Calculated properties

compound  symmetry  case  method  result
AlTaHfC  P6̄m2, No. 187  face: (0 0 1)  r2SCAN  γ_(001) for the most stable termination 1.82 J m-2; work function Φ of the (001) surface (lowest-energy termination) 4.04 eV
stannite Cu2ZnSiTe4  I-42m  -  r2SCAN+rVV10  γ_(001) for the most stable termination 0.407 J m-2
AlTi₂N MAX phase  -  face: (0 0 1)  r2SCAN  γ_(001) for the most stable termination 1.97 J m-2; work function Φ of the (001) surface (lowest-energy termination) 4.00 eV
PbZrO4  I41/a  -  r2SCAN+rVV10  γ_(001) for the most stable termination 1.229 J m-2
BaAgSF  P4/nmm  -  r2SCAN+rVV10  γ_(001) for the most stable termination 0.999 J m-2
geversite (PtSb₂)  -  -  r2SCAN+rVV10  γ_(001) for the most stable termination 1.01 J m-2; work function Φ of the (001) surface (lowest-energy termination) 4.54 eV
Sn₃Pb₃Y₁₀  P6̄2m, No. 189  face: (0 0 1)  r2SCAN  γ_(001) for the most stable termination 0.89 J m-2
Al₅Ni₂Hf  I4/mmm, No. 139  face: (0 0 1)  r2SCAN  γ_(001) for the most stable termination 1.56 J m-2
Fe₃ScSi₂  P6/mmm, No. 191  face: (0 0 1)  r2SCAN  γ_(001) for the most stable termination 1.33 J m-2; work function Φ of the (001) surface (lowest-energy termination) 3.16 eV
In₃Cd₃Y₂  Pmmm, No. 47  face: (0 0 1)  PBEsol  γ_(001) for the most stable termination 0.83 J m-2; work function Φ of the (001) surface (lowest-energy termination) 3.76 eV
hexagonal Mg₃BN₃  -  face: (0 0 1)  r2SCAN  γ_(001) for the most stable termination 1.61 J m-2; work function Φ of the (001) surface (lowest-energy termination) 3.65 eV
Ca2Ta2O7  Fd-3m  -  r2SCAN+rVV10  γ_(001) for the most stable termination 1.523 J m-2
Ga₂CuPdLa  P4/nmm, No. 129  face: (0 0 1)  PBEsol  γ_(001) for the most stable termination 0.84 J m-2; work function Φ of the (001) surface (lowest-energy termination) 2.22 eV
Cd₂GeSiAs₄  I4̄, No. 82  face: (0 0 1)  r2SCAN+rVV10  γ_(001) for the most stable termination 0.66 J m-2
CoScC₂  P4/nmm, No. 129  face: (0 0 1)  r2SCAN  γ_(001) for the most stable termination 1.68 J m-2; work function Φ of the (001) surface (lowest-energy termination) 3.47 eV
stannite Cu2HgSnSe4  I-42m  face: (0 0 1)  r2SCAN+rVV10  γ_(001) for the most stable termination 0.41 J m-2